According to r2SCAN+rVV10, Tl3AsBr6 (space group P21/c, No. 14) has an arsenic electric field gradient (Vzz) of -0.69 ×10²¹ V/m², an electric field gradient asymmetry η at the arsenic nucleus of 0.48, a magnitude of the As quadrupole coupling constant of 5.16 MHz and a highest As NQR frequency of 2.67 MHz.